First-principles data

Within rev-vdW-DF2, the reaction SiCl2CH3* → CH3* + SiCl2* on Si-terminated IrSi(011) (axes b < a < c) (remark: not checked against measurements) is found to have a reaction energy relative to isolated adsorbed species, without coadsorbate interactions of -0.40 eV.

Within rev-vdW-DF2, Cr_Mo–V_S complex in free-standing monolayer 2H-MoS2 (remark: its spin or shape changed in this method; not checked against measurements) is found to have a pairing energy for neutral defects (positive means attraction) of 0.09 eV.

Within HSE06 hybrid DFT, O_i in a-In-Ga-O (In:Ga = 1:1) (at a site where it rests at charge 0 as a peroxide ion, with O bonded to Ga at 1.96 Å, Ga at 2.01 Å, and O bonded to Ga at 1.89 Å) (remark: a learned potential made the glass; not checked against measurements, and a related check on crystals missed; the RPA puts such levels lower in energy; one site in one model) is found to have an E_CBM - E(0/−2) of 0.92 eV.

Within r2SCAN with HSE06 band edges, interstitial Ru in zinc-blende GaP (space group F-43m) (remark: a lower state may be missing; a further charge may be stable) is found to have a highest stable charge state of 2 e and a lowest stable net charge of -2 e.

the gas-phase dissociation Sn(allyl)Cl3 → SnCl3 + allyl was studied in ωB97M-V//ωB97X-D3(BJ) (remark: not checked against measurements), where its BDE at 0 K equals 2.23 eV.

An O atom (bonded to 1 Ga and 3 Zn; 2.96 Å from the defect) at an O vacancy holding one H (charge +1; as H on metal; the missing O was bonded to 2 In, 1 Ga and 1 Zn; nearest metals Ga at 1.7 Å, In at 2.4 Å, Zn at 2.6 Å, In at 2.8 Å and Zn at 3.2 Å) in InGaZnO4 in the amorphous phase was studied in HSE06 on r2SCAN geometries (remark: such values missed their lab check; a learned potential made the glass), where its nuclear quadrupole coupling constant C_Q of ¹⁷O equals -4.19 MHz.

Within optB88-vdW//rev-vdW-DF2, the dissociation step *CCHC → *CHC + *C on the (0001) facet of Co (remark: the same calculation in rev-vdW-DF2 missed its lab check; the barrier may be too low, as DFT didn't follow the whole path) is found to have a reaction barrier measured from the adsorbed reactant of 1.10 eV.

A C atom (in CH3Cl3Ta; bonded to 3 H and Ta) of the adsorbed product of the step O-TaCl4* + AlMe3 → O-TaMeCl3* + AlMe2Cl (earlier: TaCl5 binds at O-H and loses Cl as HCl) on α-cristobalite SiO2(101) with 4.9 single silanols per nm² (coverage 0.61 per nm²) was studied in HSE06 ΔSCF on r2SCAN+rVV10 geometries (remark: its lab check passed, but had no case like this; the product may have lower forms), where its BE(C 1s) relative to E_vac of the surface prior to adsorption (single-line experimental calibration) equals 289.70 eV.